Calculated properties

Calculations on one Ru atom on unsupported 1H-MoS2 monolayer at 4% biaxial tensile strain with a closest pair of S vacancies split between the two faces (at the highest point of the minimum-energy path through the sheet) with r2SCAN+rVV10 (remark: the spin state depends on the k-mesh) yield a Hirshfeld magnetic moment of Ru of 1.03 μ_B and a net spin moment of 2 μ_B.